DFT results

According to r2SCAN+rVV10, Pca2₁ Hf₀.₅Zr₀.₅O₂ with 3.12% Sc on cation sites and 1.56% H on anion sites (stress-free, one quasi-random Zr16Hf15ScO63H cell, single domain, axis 1 the long one and 3 along the polarization as counted from fluorite) (remark: not checked against measurements) has a second-order elastic constant C44 of 91 GPa, a second-order elastic constant C55 of 93 GPa and a second-order elastic constant C66 of 130 GPa.
According to DFT-r2SCAN, interstitial C diffusion in Ta₅N₆ (space group P6₃/mcm) (at rest C takes a site of N and pushes that atom out, at the highest saddle for diffusion in three dimensions, C next to 3 N and 4 Ta) (remark: the real crystal is probably full of vacancies, unlike this ideal one; rough, from a coarse k-mesh) has a relaxation volume ΔV_rel of 10.6 Å^3.
At the rev-vdW-DF2 level, SiCl2I2 adsorbed on Co/Si-terminated CoSi2(110) shows a nearest surface Co distance from adsorbate I of 2.68 Å, a longest intra-adsorbate Cl-Si bond length of 2.05 Å and a Si–I bond length in the adsorbate of 2.50 Å.
According to r2SCAN+rVV10, Nb_3 on clean GaAs(110) (lowest form found, unreacted with the surface) (remark: this method missed its lab check; an atom lies within the surface; the flat form isn't level) has an energy gain per atom on clustering of isolated adatoms (positive if clustering is favorable) of 1.19 eV, a formation energy per atom relative to the bulk metal of 1.30 eV and an average binding energy per atom of the supported cluster, free-atom reference (positive = bound) of 5.46 eV.